Relaxed structures from a DFT study of these cases, among others:
- the reaction HCl(g) → HCl(surface, split or whole) on initially bare bixbyite Y2O3(111), after adsorbing 0.5 HCl per nm²
- the reaction HCl(g) → HCl(surface, split or whole) on initially bare bixbyite Y2O3(111), after adsorbing 1.5 HCl per nm²
- the removal of one surface atom as H2O(g) on initially bare bixbyite Y2O3(111), after adsorbing 1.5 HCl per nm²
- the reaction HCl(g) → HCl(surface, split or whole) on initially bare bixbyite Y2O3(111), after adsorbing 3.1 HCl per nm²
- the removal of one surface atom as YCl3(g) on initially bare bixbyite Y2O3(111), after adsorbing 3.1 HCl per nm²
- the removal of one surface atom as H2O(g) on initially bare bixbyite Y2O3(111), after adsorbing 3.1 HCl per nm²
- the reaction HCl(g) → HCl(surface, split or whole) on initially bare bixbyite Y2O3(111), after adsorbing 4.6 HCl per nm²
- the removal of one surface atom as YCl3(g) on initially bare bixbyite Y2O3(111), after adsorbing 4.6 HCl per nm²

They can include metastable forms and reference structures, such as a clean host or a free molecule. Learned potentials proposed many of the starting structures, and made any amorphous part.

The surface at one coverage (ClHO72Y48), relaxed in r2SCAN+rVV10 with the first 40 atoms held:
122
Lattice="14.9658 0 0 -7.4829 12.9608 0 0 0 28" pbc="T T F"
O -0.028 6.558 2
O -1.793 9.699 2
O 1.81 9.658 2.001
O 3.585 6.307 2.317
O -3.818 6.697 2.315
O 0.222 12.912 2.317
O 9.199 3.11 2.449
O 10.955 0.029 2.457
O 5.573 3.434 2.451
O 2.027 3.454 2.459
O 7.665 6.412 2.45
O 9.457 9.473 2.458
Y -0.003 8.639 2.75
Y 7.278 2.026 2.811
Y 9.565 5.29 2.811
Y 5.596 5.64 2.811
Y -1.866 5.791 2.893
Y 3.394 8.45 2.894
Y -1.538 11.675 2.894
Y 11.103 2.109 3.04
Y 3.754 2.286 3.041
Y 1.62 5.534 3.039
Y 7.582 8.562 3.041
Y -3.504 8.785 3.039
Y 1.873 11.597 3.039
Y 0.318 2.337 3.259
Y -5.621 11.512 3.259
Y 5.294 12.068 3.259
O 1.976 0.774 3.368
O 13.301 1.325 3.368
O 7.161 10.857 3.368
O 5.379 0.816 3.641
O 11.563 4.25 3.64
O 5.496 7.889 3.642
O -0.355 4.382 3.806
O 3.86 10.463 3.805
O -3.515 11.071 3.805
O -1.696 7.598 4.076
O 1.743 7.694 4.076
O -0.058 10.624 4.076
O 7.555 2.273 4.974
O 5.674 5.272 4.973
O 9.204 5.383 4.969
O 10.994 1.897 5.212
O 3.626 2.486 5.209
O 7.812 8.582 5.212
O 0.289 2.104 5.438
O 2.013 5.121 5.352
O -4.051 8.661 5.35
O -5.804 11.663 5.434
O 2.028 12.121 5.37
O 5.515 12.151 5.45
Y 2.134 0.878 5.806
Y 5.591 1.345 5.798
Y 13.122 1.415 5.815
Y 11.013 4.183 5.829
Y 5.852 7.458 5.809
Y 7.195 10.667 5.873
Y -0.003 4.32 6.011
Y 7.48 4.315 6.008
Y -3.745 10.789 6.015
Y 3.734 10.795 6.025
Y 9.11 1.174 6.222
Y 3.95 4.479 6.221
Y 1.827 7.224 6.197
Y 9.387 7.284 6.194
Y -2.14 7.756 6.215
Y 0.272 10.912 6.22
O -0.276 6.507 6.566
O 1.96 9.442 6.608
O -1.727 9.969 6.643
O 4.046 0.006 6.664
O -2.012 3.5 6.679
O 5.466 9.473 6.708
O 7.14 0.06 6.822
O 11.32 6.171 6.847
O 3.967 6.74 6.82
O 9.277 3.359 7.049
O 7.389 6.337 7.037
O 5.75 3.233 7.052
O 13.196 0.933 7.951
O 1.682 0.998 7.957
O 7.626 10.966 8.027
O 0.338 4.239 8.226
O -4.048 10.622 8.222
O 3.611 11.128 8.242
O 9.509 7.832 8.306
O 9.463 0.744 8.39
O 3.385 4.377 8.389
O -1.907 7.842 8.529
O 1.666 7.303 8.662
O 0.276 10.714 8.715
Y -0.326 6.303 8.754
Y 2.164 9.524 8.787
Y -1.963 10.048 8.876
Y -3.928 12.856 8.891
Y 7.388 0.057 8.992
Y -1.657 3.134 8.988
Y 3.849 6.526 8.991
Y 5.616 9.983 9.007
Y 11.534 0.185 9.146
Y 1.841 2.841 9.122
Y 11.213 6.49 9.095
Y 14.878 0.022 9.176
Y 9.364 3.025 9.216
Y 5.395 3.343 9.216
Y 7.674 6.584 9.203
Y 9.091 9.768 9.225
O -2 12.161 9.541
O 7.295 2.226 9.571
O -2.055 5.208 9.558
O 9.397 5.229 9.565
O 5.753 5.509 9.574
O 4.007 8.605 9.576
O 3.793 1.932 9.707
O 11.366 2.326 9.714
O 7.253 8.658 9.733
O 0.003 2.055 10.007
O 5.67 11.948 10.024
O -5.69 11.957 10.241
Cl -3.784 8.789 10.915
H -5.578 12.065 11.19

The surface at one coverage (Cl3H3O72Y48), relaxed in r2SCAN+rVV10 with the first 40 atoms held:
126
Lattice="14.9658 0 0 -7.4829 12.9608 0 0 0 28" pbc="T T F"
O -0.028 6.558 2
O -1.793 9.699 2
O 1.81 9.658 2.001
O 3.585 6.307 2.317
O -3.818 6.697 2.315
O 0.222 12.912 2.317
O 9.199 3.11 2.449
O 10.955 0.029 2.457
O 5.573 3.434 2.451
O 2.027 3.454 2.459
O 7.665 6.412 2.45
O 9.457 9.473 2.458
Y -0.003 8.639 2.75
Y 7.278 2.026 2.811
Y 9.565 5.29 2.811
Y 5.596 5.64 2.811
Y -1.866 5.791 2.893
Y 3.394 8.45 2.894
Y -1.538 11.675 2.894
Y 11.103 2.109 3.04
Y 3.754 2.286 3.041
Y 1.62 5.534 3.039
Y 7.582 8.562 3.041
Y -3.504 8.785 3.039
Y 1.873 11.597 3.039
Y 0.318 2.337 3.259
Y -5.621 11.512 3.259
Y 5.294 12.068 3.259
O 1.976 0.774 3.368
O 13.301 1.325 3.368
O 7.161 10.857 3.368
O 5.379 0.816 3.641
O 11.563 4.25 3.64
O 5.496 7.889 3.642
O -0.355 4.382 3.806
O 3.86 10.463 3.805
O -3.515 11.071 3.805
O -1.696 7.598 4.076
O 1.743 7.694 4.076
O -0.058 10.624 4.076
O 7.545 2.284 4.96
O 5.686 5.28 4.961
O 9.209 5.392 4.96
O 11.001 1.898 5.206
O 3.623 2.479 5.206
O 7.815 8.579 5.206
O 0.268 2.086 5.447
O 2 5.127 5.357
O -4.047 8.66 5.357
O -5.814 11.681 5.447
O 2.037 12.13 5.357
O 5.536 12.15 5.447
Y 2.133 0.907 5.826
Y 5.606 1.333 5.815
Y 13.107 1.395 5.825
Y 11.001 4.189 5.815
Y 5.831 7.433 5.816
Y 7.198 10.655 5.826
Y 0.008 4.327 6.015
Y 7.48 4.319 5.993
Y -3.744 10.785 6.015
Y 3.726 10.805 6.015
Y 9.093 1.178 6.185
Y 3.954 4.492 6.185
Y 1.835 7.267 6.232
Y 9.393 7.286 6.186
Y -2.11 7.733 6.232
Y 0.266 10.916 6.232
O -0.263 6.473 6.622
O 2.003 9.497 6.622
O -1.749 9.947 6.622
O 4.024 0.025 6.69
O 12.926 3.473 6.69
O 5.489 9.458 6.69
O 7.16 0.064 6.849
O 11.324 6.169 6.849
O 3.955 6.723 6.849
O 5.771 3.233 7.028
O 9.274 3.382 7.028
O 7.394 6.341 7.029
O 13.2 0.883 8.025
O 1.644 1.083 8.026
O 7.595 10.991 8.026
O 0.283 4.127 8.23
O -4.054 10.646 8.23
O 3.761 11.143 8.23
O 9.515 0.795 8.296
O 3.411 4.318 8.297
O 9.514 7.843 8.297
O 1.642 7.429 8.572
O -1.873 7.819 8.572
O 0.222 10.669 8.572
Y -1.742 3.163 8.907
Y -0.249 6.264 8.853
Y 2.176 9.614 8.853
Y 5.609 9.871 8.908
Y -1.937 10.039 8.853
Y -3.876 12.883 8.908
Y 7.48 12.959 8.997
Y -3.744 6.506 9.089
Y 3.715 6.466 9.089
Y 0.019 12.946 9.089
Y 11.369 0.18 9.222
Y 1.951 3.02 9.223
Y 9.348 3.046 9.192
Y 5.442 3.337 9.192
Y 7.648 6.573 9.192
Y 9.119 9.756 9.223
O 7.327 2.209 9.547
O -2.079 5.179 9.534
O 9.384 5.241 9.548
O 5.729 5.506 9.548
O 4.031 8.571 9.534
O -1.962 12.167 9.534
O 3.822 1.956 9.723
O 11.355 2.333 9.722
O 7.262 8.668 9.722
O -0.044 2.015 10.231
O 5.753 11.917 10.231
O -5.72 11.985 10.231
Cl 1.772 5.242 10.922
Cl -3.834 8.799 10.922
Cl 2.051 11.876 10.922
H -0.19 2.102 11.177
H 5.749 11.748 11.177
H -5.573 12.07 11.177

The surface at one coverage (Cl6H6O72Y48), relaxed in r2SCAN+rVV10 with the first 40 atoms held:
132
Lattice="14.9658 0 0 -7.4829 12.9608 0 0 0 28" pbc="T T F"
O -0.028 6.558 2
O -1.793 9.699 2
O 1.81 9.658 2.001
O 3.585 6.307 2.317
O -3.818 6.697 2.315
O 0.222 12.912 2.317
O 9.199 3.11 2.449
O 10.955 0.029 2.457
O 5.573 3.434 2.451
O 2.027 3.454 2.459
O 7.665 6.412 2.45
O 9.457 9.473 2.458
Y -0.003 8.639 2.75
Y 7.278 2.026 2.811
Y 9.565 5.29 2.811
Y 5.596 5.64 2.811
Y -1.866 5.791 2.893
Y 3.394 8.45 2.894
Y -1.538 11.675 2.894
Y 11.103 2.109 3.04
Y 3.754 2.286 3.041
Y 1.62 5.534 3.039
Y 7.582 8.562 3.041
Y -3.504 8.785 3.039
Y 1.873 11.597 3.039
Y 0.318 2.337 3.259
Y -5.621 11.512 3.259
Y 5.294 12.068 3.259
O 1.976 0.774 3.368
O 13.301 1.325 3.368
O 7.161 10.857 3.368
O 5.379 0.816 3.641
O 11.563 4.25 3.64
O 5.496 7.889 3.642
O -0.355 4.382 3.806
O 3.86 10.463 3.805
O -3.515 11.071 3.805
O -1.696 7.598 4.076
O 1.743 7.694 4.076
O -0.058 10.624 4.076
O 9.267 5.425 4.937
O 7.549 2.271 4.951
O 5.687 5.315 4.967
O 11.032 1.922 5.199
O 3.628 2.476 5.226
O 7.805 8.577 5.239
O 2.054 12.143 5.31
O 1.978 5.115 5.358
O -4.045 8.631 5.356
O 5.524 12.179 5.441
O 0.27 2.114 5.464
O -5.824 11.645 5.452
Y 2.138 0.898 5.778
Y 13.118 1.407 5.811
Y 11.018 4.192 5.812
Y 7.18 10.662 5.812
Y 7.506 4.308 5.891
Y 5.609 1.332 5.96
Y 0.005 4.376 6.025
Y 5.843 7.437 5.985
Y -3.709 10.754 5.989
Y 3.681 10.816 6.002
Y 9.12 1.189 6.129
Y 3.963 4.482 6.176
Y 1.84 7.296 6.203
Y 9.374 7.282 6.161
Y -2.108 7.706 6.219
Y 0.238 10.939 6.201
O -3.523 12.876 6.519
O 5.426 9.563 6.58
O 7.268 0.06 6.713
O 12.944 3.499 6.725
O -0.23 6.537 6.667
O 1.924 9.54 6.678
O -1.736 9.869 6.663
O 3.889 6.668 6.761
O 11.273 6.173 6.911
O 5.839 3.378 7.002
O 9.3 3.391 6.99
O 7.522 6.221 7.003
O 13.189 0.866 7.999
O 1.816 1.112 8.027
O 7.584 10.836 8.111
O 9.494 0.833 8.28
O 0.256 4.304 8.283
O -3.884 10.718 8.318
O 3.724 11.048 8.278
O 5.458 1.041 8.383
O 3.546 4.288 8.379
O 9.36 7.928 8.355
O 1.822 7.438 8.506
O -1.95 7.725 8.515
O 5.75 7.657 8.48
O 0.101 10.87 8.535
Y 3.646 0.006 8.763
Y 5.548 9.82 8.804
Y -1.659 3.052 8.922
Y -0.108 6.442 8.932
Y 1.951 9.706 8.941
Y 7.438 0.198 8.973
Y 3.855 6.541 8.976
Y -1.822 9.842 8.953
Y 0.014 0.095 9.074
Y 5.476 3.073 9.118
Y 7.6 6.605 9.1
Y 11.109 6.584 9.07
Y 11.352 0.163 9.219
Y 9.418 3.097 9.162
Y -5.674 9.924 9.229
Y 1.786 3.115 9.282
O 9.39 5.297 9.525
O 11.403 2.337 9.716
O 7.475 2.36 9.705
O -2.073 5.215 9.859
O -0.024 2.043 9.972
O 5.828 5.288 10.025
O 3.797 8.758 10.07
O 3.608 2.008 10.238
O 5.741 11.924 10.175
O -5.661 12.057 10.208
Cl -2.054 11.996 10.739
H -2.144 5.076 10.811
Cl 0.013 8.629 10.759
Cl 1.873 5.347 10.918
Cl -3.82 8.702 10.908
Cl 7.373 8.857 10.894
Cl 2.028 11.955 10.896
H 5.909 5.222 10.982
H 3.741 8.839 11.026
H 5.783 11.744 11.119
H -5.475 12.158 11.146
H 3.723 1.75 11.157

The surface at one coverage (Cl6H6O72Y48), relaxed in r2SCAN+rVV10 with the first 40 atoms held:
132
Lattice="14.9658 0 0 -7.4829 12.9608 0 0 0 28" pbc="T T F"
O -0.028 6.558 2
O -1.793 9.699 2
O 1.81 9.658 2.001
O 3.585 6.307 2.317
O -3.818 6.697 2.315
O 0.222 12.912 2.317
O 9.199 3.11 2.449
O 10.955 0.029 2.457
O 5.573 3.434 2.451
O 2.027 3.454 2.459
O 7.665 6.412 2.45
O 9.457 9.473 2.458
Y -0.003 8.639 2.75
Y 7.278 2.026 2.811
Y 9.565 5.29 2.811
Y 5.596 5.64 2.811
Y -1.866 5.791 2.893
Y 3.394 8.45 2.894
Y -1.538 11.675 2.894
Y 11.103 2.109 3.04
Y 3.754 2.286 3.041
Y 1.62 5.534 3.039
Y 7.582 8.562 3.041
Y -3.504 8.785 3.039
Y 1.873 11.597 3.039
Y 0.318 2.337 3.259
Y -5.621 11.512 3.259
Y 5.294 12.068 3.259
O 1.976 0.774 3.368
O 13.301 1.325 3.368
O 7.161 10.857 3.368
O 5.379 0.816 3.641
O 11.563 4.25 3.64
O 5.496 7.889 3.642
O -0.355 4.382 3.806
O 3.86 10.463 3.805
O -3.515 11.071 3.805
O -1.696 7.598 4.076
O 1.743 7.694 4.076
O -0.058 10.624 4.076
O 9.274 5.432 4.937
O 7.544 2.271 4.955
O 5.68 5.319 4.968
O 11.027 1.921 5.201
O 3.63 2.476 5.235
O 7.805 8.577 5.242
O 2.049 12.149 5.314
O 1.98 5.112 5.363
O -4.044 8.621 5.35
O 5.525 12.18 5.438
O 0.275 2.111 5.471
O -5.826 11.651 5.453
Y 2.147 0.898 5.799
Y 13.116 1.407 5.81
Y 11.017 4.191 5.812
Y 7.18 10.663 5.811
Y 7.513 4.317 5.875
Y 5.601 1.348 5.968
Y 0.003 4.378 6.021
Y 5.843 7.438 5.993
Y -3.714 10.742 5.979
Y 3.683 10.821 6.001
Y 9.112 1.189 6.143
Y 3.964 4.483 6.189
Y 1.841 7.295 6.204
Y 9.375 7.284 6.168
Y -2.108 7.707 6.223
Y 0.247 10.941 6.197
O -3.509 12.858 6.522
O 5.425 9.565 6.579
O 7.24 0.062 6.73
O 12.943 3.5 6.721
O -0.229 6.537 6.666
O 1.94 9.535 6.663
O -1.732 9.873 6.653
O 3.888 6.66 6.777
O 11.272 6.171 6.919
O 5.856 3.415 6.999
O 9.298 3.39 6.99
O 7.526 6.221 7.004
O 13.188 0.864 7.996
O 1.86 1.123 8.067
O 7.578 10.839 8.111
O 9.478 0.821 8.288
O 0.251 4.305 8.279
O -3.919 10.679 8.276
O 3.728 11.048 8.281
O 5.401 1.126 8.377
O 3.554 4.269 8.413
O 9.36 7.921 8.369
O 1.819 7.445 8.506
O -1.954 7.725 8.518
O 5.754 7.66 8.473
O 0.141 10.858 8.499
Y 5.552 9.823 8.804
Y -3.788 12.888 8.767
Y -1.673 3.05 8.918
Y -0.117 6.454 8.935
Y 1.961 9.706 8.93
Y -1.809 9.876 8.934
Y 7.37 0.175 8.975
Y 3.855 6.553 8.989
Y 0.023 0.098 9.073
Y 5.533 3.131 9.111
Y 7.606 6.608 9.105
Y 11.113 6.591 9.076
Y 11.341 0.158 9.221
Y 9.418 3.083 9.162
Y -5.687 9.919 9.234
Y 1.754 3.136 9.278
O 9.391 5.291 9.524
O 7.48 2.342 9.708
O 11.399 2.33 9.717
O -2.072 5.215 9.861
O -0.039 2.046 9.961
O 5.829 5.326 10.045
O 3.805 8.753 10.073
O -1.995 11.924 10.065
O 5.745 11.929 10.176
O -5.646 12.035 10.203
H -2.131 5.073 10.813
Cl 0.002 8.669 10.762
Cl 3.662 1.919 10.89
Cl 1.818 5.382 10.902
Cl -3.791 8.763 10.914
Cl 7.367 8.848 10.903
Cl 1.998 11.955 10.904
H 5.88 5.243 11.004
H 3.749 8.834 11.03
H -2.033 11.902 11.026
H 5.791 11.754 11.121
H -5.491 12.26 11.126

The surface at one coverage (Cl9H9O72Y48), relaxed in r2SCAN+rVV10 with the first 40 atoms held:
138
Lattice="14.9658 0 0 -7.4829 12.9608 0 0 0 28" pbc="T T F"
O -0.028 6.558 2
O -1.793 9.699 2
O 1.81 9.658 2.001
O 3.585 6.307 2.317
O -3.818 6.697 2.315
O 0.222 12.912 2.317
O 9.199 3.11 2.449
O 10.955 0.029 2.457
O 5.573 3.434 2.451
O 2.027 3.454 2.459
O 7.665 6.412 2.45
O 9.457 9.473 2.458
Y -0.003 8.639 2.75
Y 7.278 2.026 2.811
Y 9.565 5.29 2.811
Y 5.596 5.64 2.811
Y -1.866 5.791 2.893
Y 3.394 8.45 2.894
Y -1.538 11.675 2.894
Y 11.103 2.109 3.04
Y 3.754 2.286 3.041
Y 1.62 5.534 3.039
Y 7.582 8.562 3.041
Y -3.504 8.785 3.039
Y 1.873 11.597 3.039
Y 0.318 2.337 3.259
Y -5.621 11.512 3.259
Y 5.294 12.068 3.259
O 1.976 0.774 3.368
O 13.301 1.325 3.368
O 7.161 10.857 3.368
O 5.379 0.816 3.641
O 11.563 4.25 3.64
O 5.496 7.889 3.642
O -0.355 4.382 3.806
O 3.86 10.463 3.805
O -3.515 11.071 3.805
O -1.696 7.598 4.076
O 1.743 7.694 4.076
O -0.058 10.624 4.076
O 7.533 2.243 4.959
O 5.679 5.312 4.955
O 9.243 5.389 4.951
O 11.029 1.893 5.223
O 3.607 2.453 5.219
O 7.796 8.604 5.227
O 1.981 5.117 5.326
O -4.053 8.69 5.335
O 2.048 12.13 5.33
O 0.293 2.097 5.454
O -5.812 11.654 5.464
O 5.52 12.159 5.453
Y 2.124 0.893 5.815
Y 13.128 1.389 5.805
Y 7.188 10.667 5.826
Y 5.61 1.324 5.947
Y 11.017 4.196 5.945
Y 7.484 4.303 5.939
Y 0.006 4.373 5.994
Y 5.838 7.436 5.957
Y -3.694 10.768 5.996
Y 3.678 10.786 5.981
Y 9.105 1.189 6.142
Y 3.951 4.483 6.11
Y 9.374 7.292 6.12
Y 1.841 7.287 6.186
Y -2.094 7.71 6.189
Y 0.236 10.914 6.193
O -1.931 3.453 6.585
O 5.43 9.553 6.588
O -3.512 12.911 6.613
O 11.283 6.291 6.745
O -0.206 6.526 6.665
O 3.884 6.657 6.749
O 1.913 9.521 6.667
O -1.729 9.855 6.681
O 7.27 0.032 6.762
O 5.739 3.335 6.944
O 9.211 3.321 6.958
O 7.51 6.265 6.951
O 13.117 0.943 8.1
O 1.741 1.12 8.104
O 7.571 10.846 8.14
O 3.685 11.019 8.248
O 0.153 4.269 8.301
O 3.502 4.252 8.322
O -3.87 10.68 8.299
O 9.478 0.958 8.398
O 9.36 7.778 8.362
O 5.573 1.107 8.549
O 11.272 4.264 8.47
O 1.82 7.439 8.49
O -1.943 7.62 8.521
O 5.734 7.618 8.472
O 0.087 10.83 8.529
Y 3.673 0.011 8.828
Y -1.823 3.167 8.809
Y 5.549 9.781 8.807
Y 1.937 9.662 8.938
Y 7.446 0.022 9.005
O 7.469 4.226 8.988
Y -0.055 6.449 8.95
Y 11.181 6.425 8.981
Y 3.827 6.555 8.981
Y -1.86 9.761 8.963
Y 5.374 3.201 9.075
Y 9.55 3.173 9.099
Y 7.504 6.561 9.079
Y 11.33 -0.001 9.228
Y 1.79 3.147 9.222
Y -5.635 9.837 9.216
Y 7.471 12.943 9.243
H 7.466 4.228 9.961
O 3.785 8.737 10.049
O -0.107 2.171 10.105
O 5.61 11.77 10.108
O -5.541 11.97 10.106
O 3.549 2.048 10.225
O 11.437 2.091 10.218
O 5.466 5.382 10.237
O 9.4 5.488 10.242
Cl -1.85 5.249 10.724
Cl 0.034 8.625 10.741
Cl -2.034 11.888 10.721
Cl 7.58 2.068 10.948
Cl 1.933 5.344 10.869
Cl -3.794 8.644 10.851
Cl 7.369 8.82 10.852
Cl 2.009 11.809 10.873
H -0.189 1.924 11.043
H 3.771 8.846 11.005
H 5.885 11.803 11.041
H -5.711 12.136 11.049
H 3.674 1.845 11.157
H 11.553 2.248 11.16
H 5.285 5.432 11.181
H 9.564 5.646 11.178
Cl 14.939 0.003 12.096

The surface at one coverage (Cl9H9O72Y48), relaxed in r2SCAN+rVV10 with the first 40 atoms held:
138
Lattice="14.9658 0 0 -7.4829 12.9608 0 0 0 28" pbc="T T F"
O -0.028 6.558 2
O -1.793 9.699 2
O 1.81 9.658 2.001
O 3.585 6.307 2.317
O -3.818 6.697 2.315
O 0.222 12.912 2.317
O 9.199 3.11 2.449
O 10.955 0.029 2.457
O 5.573 3.434 2.451
O 2.027 3.454 2.459
O 7.665 6.412 2.45
O 9.457 9.473 2.458
Y -0.003 8.639 2.75
Y 7.278 2.026 2.811
Y 9.565 5.29 2.811
Y 5.596 5.64 2.811
Y -1.866 5.791 2.893
Y 3.394 8.45 2.894
Y -1.538 11.675 2.894
Y 11.103 2.109 3.04
Y 3.754 2.286 3.041
Y 1.62 5.534 3.039
Y 7.582 8.562 3.041
Y -3.504 8.785 3.039
Y 1.873 11.597 3.039
Y 0.318 2.337 3.259
Y -5.621 11.512 3.259
Y 5.294 12.068 3.259
O 1.976 0.774 3.368
O 13.301 1.325 3.368
O 7.161 10.857 3.368
O 5.379 0.816 3.641
O 11.563 4.25 3.64
O 5.496 7.889 3.642
O -0.355 4.382 3.806
O 3.86 10.463 3.805
O -3.515 11.071 3.805
O -1.696 7.598 4.076
O 1.743 7.694 4.076
O -0.058 10.624 4.076
O 7.531 2.242 4.96
O 5.659 5.31 4.963
O 9.242 5.375 4.952
O 11.024 1.899 5.235
O 3.608 2.457 5.227
O 7.8 8.602 5.226
O 1.991 5.113 5.327
O -4.047 8.685 5.329
O 2.057 12.131 5.341
O 0.285 2.09 5.454
O -5.814 11.655 5.459
O 5.517 12.163 5.461
Y 2.122 0.893 5.813
Y 13.121 1.394 5.824
Y 7.189 10.667 5.823
Y 7.466 4.314 5.928
Y 5.61 1.32 5.952
Y 11.002 4.179 5.957
Y 0.013 4.371 5.98
Y 5.832 7.431 5.967
Y -3.702 10.767 5.996
Y 3.687 10.779 5.987
Y 3.952 4.484 6.142
Y 9.389 7.286 6.109
Y 9.101 1.191 6.154
Y 1.831 7.288 6.183
Y -2.099 7.719 6.182
Y 0.241 10.913 6.191
O -1.927 3.47 6.585
O 5.442 9.544 6.61
O -3.517 12.909 6.607
O 11.305 6.263 6.747
O -0.215 6.524 6.655
O 1.918 9.522 6.668
O -1.73 9.871 6.665
O 7.28 0.032 6.772
O 3.863 6.659 6.75
O 7.522 6.285 6.95
O 5.743 3.324 6.964
O 9.152 3.325 6.969
O 13.085 0.973 8.142
O 1.74 1.123 8.107
O 7.572 10.889 8.109
O 0.208 4.249 8.25
O 9.413 7.79 8.323
O -3.871 10.684 8.299
O 3.694 11.013 8.256
O 9.487 0.977 8.434
O 3.552 4.288 8.398
O 5.567 1.084 8.535
O 11.224 4.186 8.46
O 1.813 7.446 8.494
O 5.697 7.563 8.478
O -1.954 7.659 8.491
O 0.086 10.821 8.527
Y -1.782 3.251 8.808
Y 5.601 9.743 8.834
Y -3.824 12.953 8.826
Y -0.097 6.438 8.931
Y 1.937 9.659 8.942
Y -1.874 9.774 8.949
Y 7.45 0.004 9.013
Y 11.248 6.373 8.98
Y 3.775 6.574 8.989
Y 5.391 3.142 9.101
Y 9.45 3.214 9.099
O 7.389 4.327 9.057
Y 7.571 6.681 9.075
Y 1.805 3.148 9.236
Y -5.669 9.83 9.21
Y 3.846 12.919 9.226
Y 7.463 12.958 9.237
H 7.398 4.348 10.029
O -0.095 2.2 10.114
O -1.818 5.305 10.052
O 3.791 8.749 10.062
O 5.624 11.742 10.116
O -5.555 11.96 10.105
O 3.553 2.017 10.226
O 9.433 5.514 10.224
O 7.454 8.843 10.224
Cl -0.002 8.602 10.743
Cl -2.039 11.883 10.726
Cl 11.474 2.175 10.849
Cl 7.507 2.055 10.911
Cl 1.741 5.333 10.875
Cl 5.459 5.495 10.935
Cl -3.838 8.605 10.869
Cl 1.986 11.78 10.865
H -0.215 1.95 11.046
H -1.723 5.264 11.008
H 3.729 8.806 11.021
H 5.884 11.845 11.05
H -5.721 12.148 11.045
H 3.688 1.843 11.164
H 9.543 5.598 11.177
H 7.321 8.847 11.177
Cl 7.467 12.943 12.095

The surface at one coverage (Cl12H12O72Y48), relaxed in r2SCAN+rVV10 with the first 40 atoms held:
144
Lattice="14.9658 0 0 -7.4829 12.9608 0 0 0 28" pbc="T T F"
O -0.028 6.558 2
O -1.793 9.699 2
O 1.81 9.658 2.001
O 3.585 6.307 2.317
O -3.818 6.697 2.315
O 0.222 12.912 2.317
O 9.199 3.11 2.449
O 10.955 0.029 2.457
O 5.573 3.434 2.451
O 2.027 3.454 2.459
O 7.665 6.412 2.45
O 9.457 9.473 2.458
Y -0.003 8.639 2.75
Y 7.278 2.026 2.811
Y 9.565 5.29 2.811
Y 5.596 5.64 2.811
Y -1.866 5.791 2.893
Y 3.394 8.45 2.894
Y -1.538 11.675 2.894
Y 11.103 2.109 3.04
Y 3.754 2.286 3.041
Y 1.62 5.534 3.039
Y 7.582 8.562 3.041
Y -3.504 8.785 3.039
Y 1.873 11.597 3.039
Y 0.318 2.337 3.259
Y -5.621 11.512 3.259
Y 5.294 12.068 3.259
O 1.976 0.774 3.368
O 13.301 1.325 3.368
O 7.161 10.857 3.368
O 5.379 0.816 3.641
O 11.563 4.25 3.64
O 5.496 7.889 3.642
O -0.355 4.382 3.806
O 3.86 10.463 3.805
O -3.515 11.071 3.805
O -1.696 7.598 4.076
O 1.743 7.694 4.076
O -0.058 10.624 4.076
O 7.567 2.26 4.99
O 5.696 5.306 4.979
O 9.255 5.387 4.966
O 11.05 1.888 5.201
O 3.574 2.459 5.201
O 7.817 8.622 5.213
O 1.957 5.111 5.338
O -4.037 8.673 5.343
O 2.058 12.131 5.321
O 0.262 2.099 5.468
O -5.812 11.657 5.456
O 5.527 12.169 5.46
Y 2.122 0.9 5.81
Y 13.113 1.38 5.836
Y 11.024 4.208 5.825
Y 7.195 10.663 5.822
Y 5.618 1.309 5.922
Y 5.83 7.435 5.932
Y -0.004 4.364 6.002
Y -3.704 10.772 5.994
Y 3.69 10.812 6.004
Y 3.954 4.487 6.109
Y 9.379 7.288 6.125
Y 9.128 1.175 6.153
Y 7.491 4.3 6.168
Y 1.826 7.287 6.176
Y -2.1 7.709 6.189
Y 0.242 10.909 6.18
O 5.43 9.553 6.602
O -3.517 12.911 6.599
O 7.28 0.017 6.743
O -1.991 3.468 6.68
O -0.229 6.511 6.666
O 3.858 6.676 6.728
O 1.932 9.527 6.655
O -1.735 9.856 6.662
O 11.294 6.249 6.831
O 5.664 3.274 6.888
O 7.519 6.376 6.902
O 9.377 3.3 6.956
O 1.764 1.139 8.097
O 7.613 10.856 8.105
O 13.137 0.946 8.159
O 0.188 4.245 8.296
O -3.874 10.695 8.293
O 3.674 11.073 8.28
O 9.435 0.935 8.45
O 3.569 4.306 8.363
O 9.385 7.776 8.403
O 5.592 1.098 8.518
O 1.79 7.449 8.476
O 5.71 7.55 8.491
O -1.918 7.67 8.53
O 0.074 10.805 8.505
O 7.459 4.275 8.646
Y 3.688 0.037 8.82
Y -1.739 3.111 8.844
O 11.237 4.383 8.816
Y 5.54 9.742 8.81
Y -0.052 6.434 8.942
Y 1.949 9.68 8.911
Y -1.864 9.812 8.947
Y -3.765 6.644 9.045
Y 3.779 6.576 8.969
Y -0.048 12.953 8.995
Y 9.299 3.134 9.101
Y 5.517 3.203 9.059
Y 7.478 6.476 9.069
Y 1.869 3.161 9.229
Y -5.655 9.86 9.219
Y 7.491 12.933 9.21
Y 11.319 -0.001 9.448
H 11.323 4.277 9.782
O 3.77 8.754 9.998
O 5.701 11.7 10.047
O -0.04 2.162 10.111
O -5.548 11.992 10.125
O 3.588 2.036 10.216
O 11.388 2.238 10.154
Cl -2.037 11.903 10.722
Cl -1.765 5.278 10.762
Cl 5.476 5.41 10.834
Cl 0.032 8.62 10.776
Cl 7.363 8.859 10.815
Cl 7.491 2.05 10.878
Cl 1.851 5.376 10.864
Cl 9.396 5.485 10.869
Cl -3.746 8.765 10.866
Cl 1.847 11.722 10.881
H 3.643 8.726 10.962
H 5.937 11.644 10.986
H -0.125 1.924 11.052
H 3.767 1.877 11.148
H 11.437 2.095 11.109
H -5.66 12.137 11.076
O 11.766 0.28 11.919
Cl 14.863 0.042 12.152
H 12.707 0.276 12.199
H 1.762 8.552 12.26
H 3.836 12.621 12.521
O 2.679 8.534 12.588
H 2.786 7.674 13.01
H 3.206 9.924 13.467
Cl 3.741 10.935 14.122
